Calculated properties

r²SCAN+D3(BJ) run on BaZnBiSb [C2/m], neutral Sb antisite on the Bi site, 32 atoms/cell finished: N(E) within ~0.4 eV of EF = 0.199 states/eV per atom
r²SCAN run on Mg2RhAl3 [R-3m], Ru substituting for Rh, 1 in 4 finished: N(E) within ~0.4 eV of EF = 0.341 states/eV per atom
LDA run on Rh5PtAl6 [Cmmm], neutral vacancy on the Al sublattice (next to 6 Al, 2 Pt and 6 Rh), 36 atoms/cell finished: N(E) within ~0.4 eV of EF = 0.286 states/eV per atom
OFR2 run on LaCoZn [P31m] finished: N(E) within ~0.4 eV of EF = 0.788 states/eV per atom
PBEsol run on AgZn7Ga4 [P-3m1] finished: N(E) within ~0.4 eV of EF = 0.273 states/eV per atom
PBEsol run on Ti2V2GeSi [P4mm], neutral vacancy on the Ti sublattice (next to 1 Ge and 4 Si), 24 atoms/cell finished: N(E) within ~0.4 eV of EF = 0.724 states/eV per atom
PBEsol run on MgPt5Ga [P4/mmm] finished: N(E) within ~0.4 eV of EF = 0.767 states/eV per atom
r²SCAN+rVV10 run on Pt3TeS3Se2 [P3m1], neutral interstitial F atom, 36 atoms/cell finished: N(E) within ~0.4 eV of EF = 0.148 states/eV per atom
PBEsol run on Zr5Sn3 [P6_3/mcm], Cd-for-Sn substitution, 1 out of 12 finished: N(E) within ~0.4 eV of EF = 0.654 states/eV per atom
r²SCAN+SOC run on Sc4BiSb2 [I-42d] finished: N(E) within ~0.4 eV of EF = 0.962 states/eV per atom
r²SCAN run on YSc2Al [P4/mmm], Hf-for-Y substitution, 1 out of 8 finished: N(E) within ~0.4 eV of EF = 1.171 states/eV per atom
vdW-DF-C09 run on NbMoCoAl9 [P312], neutral Nb antisite on the Al site (site 1 of 4), 36 atoms/cell finished: N(E) within ~0.4 eV of EF = 0.626 states/eV per atom, near-EF spin polarization = -0.39 %, maximum site-projected spin moment = 0.249 μB